DFT results

crystal, system, method, remark, out-of-plane electric field in the film (negative when opposite to the polarization) [MV/cm]
ferroelectric o-phase (Pca21) Hf0.5Zr0.5O2 (001) layer between two grounded Ta-terminated TaN (111) contacts, "8-cation-plane film, ordered alloy, TaN (rock salt) strained in-plane to the film, abrupt interfaces, single domain, P referenced to cubic fluorite, top interface short of 1/2 O per outermost cation, P pointing toward the top interface", LDA on r2SCAN+rVV10 geometries, not checked against measurements; an electrode reconstructed, -1.8
a shorted capacitor of polar (Pca21) Hf0.5Zr0.5O2 (001) between O-ended IrO2(100) electrodes, "8 cation planes thick, ordered alloy, rutile IrO2 strained to fit the film, abrupt single-domain model, polarization counted from cubic fluorite, with 1/2 O added for each outermost cation at its top interface, polarized toward the top interface, reached by spontaneous reversal from the opposite polarity", TASK on r2SCAN+rVV10 geometries, not checked against measurements, -6.3
shorted metal-ferroelectric-metal structure of Pca2_1 HfO2(001) with W(110) as top and bottom electrodes, "8-cation-plane slab, bcc W in-plane strained to the film, sharp interfaces, single domain, polarization measured from the cubic fluorite phase, top interface carrying 1/2 fewer O and 1/2 extra N per outermost cation, P toward the top interface", RPBE on r2SCAN+rVV10 geometries, not checked against measurements, -1.7
wurtzite-structured Zn0.67Mg0.33O(0001) thin film with hafnium (0001) top and bottom electrodes shorted together, "8 cation monolayers, zigzag-chain minority-cation order, hcp Hf epitaxially strained to the film, single-domain state", LDA on r2SCAN+rVV10 geometries, "not checked against measurements; an interface reacted; a band edge is near the Fermi level in r2SCAN+rVV10, so carriers may spill into the film", 0.7